{"compound": "reaction Ir(cyclo[C(CHCH3)CHCHCHCH])* → Ir* + cyclo[C(CHCH3)CHCHCHCH]* on Ir(111) precovered with 5.8 O per nm²", "system": "surface cell area 1.03 nm²", "method": "rev-vdW-DF2", "remark": "this method missed its lab check on clean surfaces' barriers; the path may rise further; only an estimate, as no saddle converged", "activation barrier from the adsorbed reactant [eV]": 1.62, "reverse activation barrier from the separately adsorbed products [eV]": 1.94}
{"compound": "reaction CHC* → CH* + C* on Si-terminated HfSi(210) (axes b < c < a)", "method": "rev-vdW-DF2", "remark": "the surface itself rearranges", "C-C distance in the transition state (breaking bond) [Å]": 2.27, "magnitude of the transition state's imaginary frequency (rigid slab) [cm-1]": 149, "net Bader charge on the adsorbate in the transition state [e]": -3.11, "zero-point correction to the forward barrier [eV]": -0.07}
{"compound": "non-crystalline SiO2 carrying 4.1 Si-CH3 terminations per nm² of surface", "system": "Si atom (in a molecule with no bond to the surface; bonded to 3 O and C) of intact adsorbed SiPh(OMe)3, adsorbed at an areal density of 0.69/nm²", "method": "HSE06 ΔSCF on r2SCAN+rVV10 geometries", "remark": "its lab check passed, but had no case like this; one small patch, and a learned potential made the glass", "core-level Si 2p3/2 binding energy (from the vacuum level of the adsorbate-free surface, calibrated to one measured line) [eV]": 106.48, "core-level Si 2p3/2 binding-energy shift (relative to the substrate's own line) [eV]": -1.62}
{"compound": "gas-phase dissociation W(NtBu)(NMe2)2 → W(NMe2)2 + NtBu", "method": "ωB97M-V//ωB97X-D3(BJ)", "remark": "not checked against measurements; a ground state's spin is unsure", "bond dissociation energy at 0 K [eV]": 5.67}
{"compound": "B-doped Si3Ge (P-4m2, 1.5×10²¹ cm⁻³, 4.17% of Si sites substituted)", "system": "ordered alloy, periodic array of neutral dopants, site beside 4 Si, at the undoped r2SCAN lattice, site symmetry -42m", "method": "DFT (r2SCAN)", "remark": "not checked against measurements; another form is close in energy, and other methods may prefer it", "change from spin-orbit coupling in the Fermi level's depth in the band (undoped host with as many holes in rigid bands) [eV]": 0.037}
{"compound": "CH3N(CH2)CH3* dissociation to CH3N(CH2)CH2* + H* on the IrAl(110) surface exposing both Al and Ir", "method": "rev-vdW-DF2", "remark": "not checked against measurements", "reaction energy (each species adsorbed separately) [eV]": -0.50}
{"compound": "Mo(110)/amorphous Al2O3/Mo(110) with an excess of 6.2 O atoms nm⁻²", "system": "mean line of the regular Mo atoms inside the electrode in a stack", "method": "LAK ΔSCF on r2SCAN geometries", "remark": "one small model of the interface; the stack has a lower, rebuilt form", "core-level Mo 3d5/2 binding energy (from the Fermi level, calibrated to one measured line) [eV]": 228.12}
{"compound": "Mn adatom on a free-standing 1T-PtS2 monolayer containing a single top-layer S vacancy", "system": "relaxed adsorption geometry, approach from above", "method": "r2SCAN+rVV10", "Bader charge of Mn [e]": 0.97, "Hirshfeld moment of Mn [μB]": 4.03, "net spin moment [μB]": 3, "shortest Mn-Pt distance [Å]": 2.46}
{"compound": "the gas-phase dissociative electron attachment e⁻ + Al(SH) → Al + SH⁻", "method": "ωB97M-V//ωB97X-D3(BJ)", "remark": "not checked against measurements", "thermochemical threshold energy at 0 K [eV]": 1.71}
{"compound": "amorphous In-Ga-Zn-O (In:Ga:Zn = 2:1:1)", "system": "Zn atom (neighbours O at 1.96, 1.97, 2.01 and 2.05 Å; nearest metal Ga at 2.91 Å; 2.12 Å from the defect) at an O vacancy (charge +2; the missing O was bonded to 2 In and 2 Zn; nearest metals Zn at 1.8 Å, Zn at 2.1 Å, In at 2.3 Å, In at 2.7 Å and Ga at 3.3 Å)", "method": "DFT (r2SCAN)", "remark": "not checked against measurements; a learned potential made the glass; includes a lasting rearrangement of the glass; without the cell's charged background, about 0.2 eV higher per unit of positive charge; with the core hole its sign may differ", "initial-state Zn 1s binding-energy shift (relative to its element's mean in the defect-free film) [eV]": 0.17, "initial-state Zn 1s binding-energy shift (relative to the same atom without the defect) [eV]": 0.27}
{"compound": "InGaZnO4", "space_group": "P2/m, No. 10", "system": "Li_Zn defect, cation-ordered cell, M = 2 μB at charge +1, M = 1 μB at charge 0", "method": "HISS + one-dimensional multiphonon theory with HSE06 coupling", "remark": "from an extrapolated curve; other routes probably dominate; such values missed their lab check badly, and real capture can be far faster", "direct multiphonon capture cross-section at 300 K (electron capture at charge +1) [cm²]": 1e-24}
{"compound": "Mo(110) (clean surface)", "system": "N atom (bonded to 2 N, and to Mo of the surface) of intact adsorbed benzotriazole, adsorbed at an areal density of 0.89/nm²", "method": "r2SCAN+rVV10", "shortest bond length N-N [Å]": 1.41, "longest bond length N-N [Å]": 1.51, "bond length N-Mo (to the surface) [Å]": 2.18, "height above the adsorbate-free surface's top heavy atom [Å]": 2.0}
{"compound": "hydroxylated wurtzite ZnO(0001), with 5.6 bridging OH per nm²", "system": "surface O atom (bonded to H and 2 Zn; accepting an H bond from O; 0.2 Å above the adsorbate-free surface's top heavy atom) beside the adsorbed product of the step O-H* + InMe3 → O-InMe2* + CH4, coverage 0.92 per nm²", "method": "r2SCAN ΔSCF on r2SCAN+rVV10 geometries", "remark": "its lab check passed, but had no case like this; the slab has an unscreened polarization field; the slab's own field lowers the top's lines by roughly 0.2 eV against the substrate's; the product may have lower forms", "core-level O 1s binding energy (from the vacuum level of the adsorbate-free surface, calibrated to one measured line) [eV]": 534.47, "core-level O 1s binding-energy shift (relative to the substrate's own line) [eV]": 1.20, "initial-state part of the O 1s shift (relative to the substrate's own line) [eV]": 0.16}
{"compound": "the gas-phase dissociative electron attachment e⁻ + GeMe(OH)3 → GeMe(OH)2⁻ + OH", "method": "CCSD(T)//ωB97X-D3(BJ)", "remark": "not checked against measurements", "thermochemical threshold energy at 0 K [eV]": 2.78}
{"compound": "bare Ru(0001)", "system": "N atom (bonded to Ru of the surface) of reacted NF3 (split into N (on Ru) and 3 × F (on Ru)), coverage 0.99 per nm²", "method": "r2SCAN ΔSCF on r2SCAN+rVV10 geometries", "remark": "not checked against measurements; other products may be lower", "core-level N 1s binding-energy shift (relative to N bonded to 3 F in gaseous NF3, after adding the adsorbate-free surface's work function) [eV]": -12.30, "initial-state part of the N 1s shift (relative to N bonded to 3 F in gaseous NF3, after adding the adsorbate-free surface's work function) [eV]": -6.31, "final-state (screening) part of the N 1s shift (relative to N bonded to 3 F in gaseous NF3, after adding the adsorbate-free surface's work function) [eV]": -5.99}
{"compound": "the aqueous oxidation of the Si-Si bond of SiH2(OH)-SiH2PH2 (a cluster model of phosphorus-doped silicon) by H2O2", "system": "3 further explicit waters, etchant at 1 mol/L, multistep oxidation", "method": "PBE0-D3(BJ)/SMD//B3LYP-D4", "remark": "this method missed its lab check", "Gibbs energy barrier at 25 °C (largest rise from the reactants or any minimum reached first) [kJ/mol]": 79.5, "log10 of the Eyring rate per bond in s⁻¹ (25 °C, 1 mol/L of etchant)": -1.1}